With r2SCAN with semicore states, we obtain for an In atom (bonded to 4 O at 2.04 to 2.14 Å) in non-crystalline In-Ga oxide of metal composition In:Ga = 3:1 (non-defective cell, melt-quench realization 6) (remark: such values missed their lab check, which had only other elements; a learned potential made the glass) a nuclear quadrupole interaction constant C_Q(¹¹⁵In) of 385 MHz.
With HSE06 on r2SCAN geometries, we obtain for an In atom (bonded to 6 O; to 5 O without the defect; 2.87 Å from the defect) at an O vacancy holding one H (charge +1; as H on metal; the missing O was bonded to 4 In; nearest metals In at 2.0 Å, In at 2.3 Å, In at 2.5 Å, In at 2.9 Å and Zn at 3.4 Å) in amorphous In-Zn oxide (In:Zn = 5:1) (remark: such values missed their lab check, which had only other elements; a learned potential made the glass) a nuclear quadrupole interaction constant C_Q(¹¹⁵In) of -305 MHz.
Calculations on an In atom (with a share of the trapped electrons; neighbours O at 2.10, 2.29, 2.37 and 2.45 Å; H at 2.22 Å; nearest metal Ga at 2.71 Å; 1.76 Å from the defect) at an O vacancy with one H 2.8 Å away (charge -1; as H on metal; the missing O was bonded to 2 In and 2 Ga; the metals nearest to the vacant site are In at 1.8 Å, Ga at 1.9 Å, In at 2.2 Å, Ga at 2.5 Å and Ga at 3.6 Å) in amorphous In-Ga oxide (In:Ga = 2:1) with LAK on r2SCAN geometries (remark: such values missed their lab check, which had only other elements; a learned potential made the glass; metals trap two of the electrons, and in HSE06 such forms are almost never as stable as charge +1; includes a lasting rearrangement of the glass) yield a nuclear quadrupole interaction constant C_Q(¹¹⁵In) of -441 MHz and a η (EFG) of 0.20.
Calculations on an In atom (bonded to 5 O; to 6 O without the defect; 2.41 Å from the defect) at an O vacancy (charge 0; the missing O was bonded to 1 In and 3 Zn; nearest metals Zn at 1.5 Å, Zn at 1.6 Å, Zn at 1.6 Å, In at 2.4 Å and Zn at 3.6 Å) in amorphous indium gallium zinc oxide with an atomic ratio of In:Ga:Zn = 1:1:4 with r2SCAN (remark: such values missed their lab check, which had only other elements; a learned potential made the glass) yield a nuclear quadrupole interaction constant C_Q(¹¹⁵In) of -219 MHz and a η (EFG) of 0.80.